Calculations on an O(i) center in 4H-silicon carbide in P63mc, hexagonal (4H structure with 1e20 cm⁻³ charge-neutral defects) with r²SCAN + T-matrix and Boltzmann transport (remark: this method missed its lab check; rough, as an atom is too loosely held to be harmonic; its structure depends on the supercell's size) yield an average rate of phonon scattering by defects at 2 THz of 0.20 ns⁻¹, an average rate of phonon scattering by defects at 3 THz of 2.8 ns⁻¹, an average rate of phonon scattering by defects at 4 THz of 1.9 ns⁻¹, an average rate of phonon scattering by defects at 6 THz of 19 ns⁻¹, an average rate of phonon scattering by defects at 8 THz of 81 ns⁻¹ and an average rate of phonon scattering by defects at 12 THz of 61 ns⁻¹.
With HSE06 (partly with r²SCAN force constants) + T-matrix and Boltzmann transport, we obtain for a Fe(i) center in cubic boron arsenide in F-43m, cubic (charge state 0, 2 unpaired spins, defect concentration 1e20 cm⁻³) (remark: the same calculation in r2SCAN missed its lab check; leaves out scattering by the defect's spin or reorientation; from a small supercell, whose images affect the defect strongly) an average rate of phonon scattering by defects at 1.5 THz of 0.26 ns⁻¹, an average rate of phonon scattering by defects at 2 THz of 0.92 ns⁻¹, an average rate of phonon scattering by defects at 3 THz of 6.8 ns⁻¹, an average rate of phonon scattering by defects at 4 THz of 43 ns⁻¹, an average rate of phonon scattering by defects at 6 THz of 98 ns⁻¹ and an average rate of phonon scattering by defects at 8 THz of 72 ns⁻¹.
With r²SCAN + T-matrix and Boltzmann transport, we obtain for an Au(Ga) center in beta-gallium(III) oxide in C2/m, monoclinic (octahedral Ga site, +2 charge state, free-carrier scattering neglected, defect concentration 1×10²⁰ cm⁻³) (remark: this method missed its lab check on dopants that give free carriers; the defect's scattering is probably a little low) an average rate of phonon scattering by defects at 1.5 THz of 3.0 ns⁻¹, an average rate of phonon scattering by defects at 2 THz of 12 ns⁻¹, an average rate of phonon scattering by defects at 3 THz of 50 ns⁻¹, an average rate of phonon scattering by defects at 4 THz of 67 ns⁻¹ and an average rate of phonon scattering by defects at 6 THz of 84 ns⁻¹.
Calculations on a Ga(B) center in cubic boron nitride (neutral point defects, number density 1·10²⁰ cm⁻³) with HSE06 (partly with r²SCAN force constants) + T-matrix and Boltzmann transport (remark: the same calculation in r2SCAN missed its lab check) yield an average rate of phonon scattering by defects at 3 THz of 0.72 ns⁻¹, an average rate of phonon scattering by defects at 4 THz of 3.2 ns⁻¹, an average rate of phonon scattering by defects at 6 THz of 74 ns⁻¹, an average rate of phonon scattering by defects at 8 THz of 530 ns⁻¹, an average rate of phonon scattering by defects at 12 THz of 77 ns⁻¹ and an average rate of phonon scattering by defects at 16 THz of 89 ns⁻¹.
With HSE06 (partly with r²SCAN force constants) + T-matrix and Boltzmann transport, we obtain for a Sc(C) center in diamond (carbon) (charge -1, defect conc. 1E20 cm-3, w/o free-carrier scattering) (remark: the same calculation in r2SCAN missed its lab check on dopants that give free carriers; from a small supercell, whose images affect the defect strongly) an average rate of phonon scattering by defects at 4 THz of 84 ns⁻¹, an average rate of phonon scattering by defects at 6 THz of 52 ns⁻¹, an average rate of phonon scattering by defects at 8 THz of 34 ns⁻¹, an average rate of phonon scattering by defects at 12 THz of 86 ns⁻¹, an average rate of phonon scattering by defects at 16 THz of 190 ns⁻¹ and an average rate of phonon scattering by defects at 24 THz of 130 ns⁻¹.
With HSE06 (partly with r²SCAN force constants) + T-matrix and Boltzmann transport, we obtain for interstitial Cu in MgO in Fm-3m (charge +1, no free-carrier scattering, 1e20 defects/cm³) (remark: the same calculation in r2SCAN missed its lab check on dopants that give free carriers; the defect's scattering is probably a little low; rough, as an atom is too loosely held to be harmonic) an average rate of phonon scattering by defects at 2 THz of 910 ns⁻¹, an average rate of phonon scattering by defects at 3 THz of 570 ns⁻¹, an average rate of phonon scattering by defects at 4 THz of 310 ns⁻¹, an average rate of phonon scattering by defects at 6 THz of 320 ns⁻¹, an average rate of phonon scattering by defects at 8 THz of 190 ns⁻¹ and an average rate of phonon scattering by defects at 12 THz of 290 ns⁻¹.
Calculations on Be on Al's site in wurtzite AlN in P63mc (charge -1, no free-carrier scattering, 1e20 defects/cm³) with r²SCAN + T-matrix and Boltzmann transport (remark: this method missed its lab check on dopants that give free carriers; the defect's scattering is probably a little low) yield an average rate of phonon scattering by defects at 2 THz of 0.089 ns⁻¹, an average rate of phonon scattering by defects at 3 THz of 0.48 ns⁻¹, an average rate of phonon scattering by defects at 4 THz of 1.6 ns⁻¹, an average rate of phonon scattering by defects at 6 THz of 8.3 ns⁻¹, an average rate of phonon scattering by defects at 8 THz of 47 ns⁻¹ and an average rate of phonon scattering by defects at 12 THz of 97 ns⁻¹.
Calculations on a H(i) center in wurtzite beryllium oxide in P63mc, hexagonal (charge -1, defect conc. 1E20 cm-3, w/o free-carrier scattering) with PBEsol (partly with r²SCAN force constants) + T-matrix and Boltzmann transport (remark: the same calculation in r2SCAN missed its lab check on dopants that give free carriers; the defect's scattering is probably a little low) yield an average rate of phonon scattering by defects at 3 THz of 0.63 ns⁻¹, an average rate of phonon scattering by defects at 4 THz of 1.9 ns⁻¹, an average rate of phonon scattering by defects at 6 THz of 9.5 ns⁻¹, an average rate of phonon scattering by defects at 8 THz of 38 ns⁻¹, an average rate of phonon scattering by defects at 12 THz of 120 ns⁻¹ and an average rate of phonon scattering by defects at 16 THz of 120 ns⁻¹.
Calculations on Ta on Ge's site in zinc-blende GeSi in F-43m (ordered model, charge -1, 2 unpaired electrons, no free-carrier scattering, 1e20 defects/cm³) with PBEsol (partly with r²SCAN force constants) + T-matrix and Boltzmann transport (remark: the same calculation in r2SCAN missed its lab check on dopants that give free carriers; leaves out scattering by the defect's spin or reorientation; from a small supercell, whose images affect the defect strongly; the real, disordered material conducts heat much less well) yield an average rate of phonon scattering by defects at 0.5 THz of 0.085 ns⁻¹, an average rate of phonon scattering by defects at 1 THz of 1.8 ns⁻¹, an average rate of phonon scattering by defects at 1.5 THz of 23 ns⁻¹, an average rate of phonon scattering by defects at 2 THz of 220 ns⁻¹, an average rate of phonon scattering by defects at 3 THz of 93 ns⁻¹ and an average rate of phonon scattering by defects at 4 THz of 76 ns⁻¹.
With PBEsol (partly with r²SCAN force constants) + T-matrix and Boltzmann transport, we obtain for a Be(Al) center in cubic aluminum antimonide (AlSb) in F-43m, cubic (charge -1, defect conc. 1E20 cm-3, w/o free-carrier scattering) (remark: the same calculation in r2SCAN missed its lab check on dopants that give free carriers; the defect's scattering is probably a little low) an average rate of phonon scattering by defects at 0.5 THz of 0.0067 ns⁻¹, an average rate of phonon scattering by defects at 1 THz of 0.19 ns⁻¹, an average rate of phonon scattering by defects at 1.5 THz of 3.7 ns⁻¹, an average rate of phonon scattering by defects at 2 THz of 24 ns⁻¹ and an average rate of phonon scattering by defects at 3 THz of 24 ns⁻¹.
Calculations on a Ta(Al) center in B3 aluminum phosphide (charge state 0, 2 unpaired spins, defect concentration 1e20 cm⁻³) with PBEsol (partly with r²SCAN force constants) + T-matrix and Boltzmann transport (remark: the same calculation in r2SCAN missed its lab check; leaves out scattering by the defect's spin or reorientation) yield an average rate of phonon scattering by defects at 1 THz of 2.4 ns⁻¹, an average rate of phonon scattering by defects at 1.5 THz of 38 ns⁻¹, an average rate of phonon scattering by defects at 2 THz of 520 ns⁻¹, an average rate of phonon scattering by defects at 3 THz of 82 ns⁻¹, an average rate of phonon scattering by defects at 4 THz of 91 ns⁻¹ and an average rate of phonon scattering by defects at 6 THz of 67 ns⁻¹.
Calculations on a Nb(Hf) center in monoclinic hafnia (charge +1, defect conc. 1E20 cm-3, w/o free-carrier scattering) with PBEsol (partly with r²SCAN force constants) + T-matrix and Boltzmann transport (remark: the same calculation in r2SCAN missed its lab check on dopants that give free carriers; the defect's scattering is probably a little low; the host's anharmonic force constants fit less well than usual) yield an average rate of phonon scattering by defects at 1.5 THz of 0.53 ns⁻¹, an average rate of phonon scattering by defects at 2 THz of 1.7 ns⁻¹, an average rate of phonon scattering by defects at 3 THz of 8.4 ns⁻¹, an average rate of phonon scattering by defects at 4 THz of 24 ns⁻¹, an average rate of phonon scattering by defects at 6 THz of 49 ns⁻¹ and an average rate of phonon scattering by defects at 8 THz of 76 ns⁻¹.
Calculations on a Si(As) center in cubic gallium arsenide (charge -1, defect conc. 1E20 cm-3, w/o free-carrier scattering) with PBEsol (partly with r²SCAN force constants) + T-matrix and Boltzmann transport (remark: the same calculation in r2SCAN missed its lab check on dopants that give free carriers; the defect's scattering is probably a little low) yield an average rate of phonon scattering by defects at 0.5 THz of 0.0076 ns⁻¹, an average rate of phonon scattering by defects at 1 THz of 0.15 ns⁻¹, an average rate of phonon scattering by defects at 1.5 THz of 1.3 ns⁻¹, an average rate of phonon scattering by defects at 2 THz of 12 ns⁻¹, an average rate of phonon scattering by defects at 3 THz of 18 ns⁻¹ and an average rate of phonon scattering by defects at 4 THz of 5.8 ns⁻¹.
Calculations on a Sc(In) center in bixbyite indium(III) oxide (C2 site of the In sublattice, no net charge, 1x10^20 defects per cm^3) with r²SCAN + T-matrix and Boltzmann transport (remark: this method missed its lab check) yield an average rate of phonon scattering by defects at 0.5 THz of 0.0060 ns⁻¹, an average rate of phonon scattering by defects at 1 THz of 0.091 ns⁻¹, an average rate of phonon scattering by defects at 1.5 THz of 0.45 ns⁻¹, an average rate of phonon scattering by defects at 2 THz of 1.5 ns⁻¹, an average rate of phonon scattering by defects at 3 THz of 8.9 ns⁻¹ and an average rate of phonon scattering by defects at 4 THz of 27 ns⁻¹.
Calculations on a La(Ga) center in zinc-blende gallium phosphide (neutral point defects, number density 1·10²⁰ cm⁻³) with PBEsol (partly with r²SCAN force constants) + T-matrix and Boltzmann transport (remark: the same calculation in r2SCAN missed its lab check; from a small supercell, whose images affect the defect strongly; rough, as an atom is too loosely held to be harmonic) yield an average rate of phonon scattering by defects at 0.5 THz of 0.61 ns⁻¹, an average rate of phonon scattering by defects at 1 THz of 210 ns⁻¹, an average rate of phonon scattering by defects at 1.5 THz of 17 ns⁻¹, an average rate of phonon scattering by defects at 2 THz of 60 ns⁻¹ and an average rate of phonon scattering by defects at 3 THz of 72 ns⁻¹.
Calculations on a vacancy on O's site in wurtzite ZnO in P63mc (neutral, 1e20 defects/cm³) with PBEsol (partly with r²SCAN force constants) + T-matrix and Boltzmann transport (remark: the same calculation in r2SCAN missed its lab check; a lower structure may have been missed; this charge state may not be the stable one) yield an average rate of phonon scattering by defects at 1.5 THz of 1.7 ns⁻¹, an average rate of phonon scattering by defects at 2 THz of 9.4 ns⁻¹, an average rate of phonon scattering by defects at 3 THz of 48 ns⁻¹ and an average rate of phonon scattering by defects at 4 THz of 50 ns⁻¹.